Simulation summary

RhNi₇ intermetallic (#225)
functional: DFT-LDA
elastic constant C44: 157.8 GPa
largest spin moment on one atom: 0.754 μB
magnetocrystalline anisotropy (positive for an easy axis): 0.000 meV/atom
magnetocrystalline anisotropy per volume (positive for an easy axis): 0.000 MJ/m³
orbital moment of the most magnetic element: 0.044 μB
Poisson's ratio (Hill average): 0.303